Q: What does B3LYP-D4/C-PCM give for TS2, oxidation of Ga-As by Cl$_{2}$ in water, cluster Ga(OH)$_{2}$(H$_{2}$O)-AsH$_{2}$ (model of GaAs) (3 further explicit waters, etchant at 1 mol/L, multistep oxidation; at this point: Ga-Cl forms and Ga-As breaks)?
A: The length of the Ga–As bond to the leaving group is 2.602 Å, the absolute value of the imaginary frequency is 74 cm⁻¹, the bond-forming Ga–Cl distance is 3.192 Å and the forming bond–leaving group bond angle is 170 degrees.

Q: What does B3LYP-D4/C-PCM give for the first intermediate along the pathway for aqueous Ga–As cleavage by HF in GaAs modeled as the Ga(OH)$_{2}$(H$_{2}$O)-AsH$_{2}$ cluster (2 further explicit waters, etchant at 1 mol/L, a path on which the metal first binds the new group; at this point: with the bond whole and a new group other than water on the metal)?
A: The length of the Ga–As bond to the leaving group is 2.419 Å, the interatomic distance between Ga and F in the new bond is 1.864 Å and the angle θ between the newly formed bond and the bond to the leaving group (LG) is 115 degrees.